First-principles data

AuInTe2 (space group P-1) / r2SCAN+rVV10 / monolayer electron affinity χ 4.17 eV / monolayer thickness between outermost atomic centers 6.38 angstrom / interlayer distance in the bulk crystal 8.25 angstrom / shortest interatomic distance between layers 3.86 angstrom
NbSe2 (space group P-6m2), layer: kind 2 of 3 / r2SCAN+rVV10 / monolayer electron affinity χ 5.52 eV / single-layer total magnetization 1 μB per formula unit / monolayer thickness between outermost atomic centers 3.35 angstrom / monolayer strain on release from the crystal -0.2 % / interlayer distance in the bulk crystal 6.36 angstrom / shortest interatomic distance between layers 3.60 angstrom